Simulation summary

| crystal | symmetry | system | theory | result |
|---|---|---|---|---|
| orthorhombic ordered Sn0.5Ge0.5O2 | Cmmm, orthorhombic | - | GGA-PBE | cell length a 6.526 Å; b-axis lattice constant 6.643 Å; unit-cell edge length c 3.084 Å; density ρ 6.343 g/cm3; mean nearest-neighbour distance 1.951 Å; smallest first-neighbour distance of tin 2.051 Å |
| MoCrTe4 | P-6m2 | +0.75% shear strain between [11-20] and [1-100] | vdW-DF-cx | mean density of states in a window of roughly ±0.2 eV centred on E_F 0.378 states/eV per atom; spin polarization around the Fermi energy 78.01 %; largest single-site spin moment (m_max) 2.380 Bohr magnetons |
| monoclinic ordered In0.75Ga0.25Te0.375Se0.625 | Pm, monoclinic | (001) biaxial strain, ε = +1% | MACE-MPA-0+D3(BJ) (machine-learned potential) | energy difference ΔE with respect to the unstrained lattice 1.341 meV per atom; average in-plane stress (tensile positive) 0.683 GPa |
| orthorhombic NiCuSnBi | Pmm2, orthorhombic | - | PET-OMat-S (machine-learned potential) | ΔE_f -0.02 eV/atom |
| trigonal Ga2AlP3 | P3m1, trigonal | - | HSE06@PBE | calculated energy gap 2.25 eV |
| trigonal Mg3S2Se | P-3m1, trigonal | - | MACE-MPA-0+D3(BJ) (machine-learned potential) | ΔE_f -1.50 eV/atom |
| rhombohedral MgBi2TiS6 | R3, rhombohedral | - | GW (G0W0 from PBE) | calculated smallest valence-to-conduction band gap at the same k-point 1.890 eV |
| tetragonal Sc2AsPO8 | I-4m2, tetragonal | - | GGA-PBE | calculated smallest valence-to-conduction band gap at the same k-point 3.908 eV |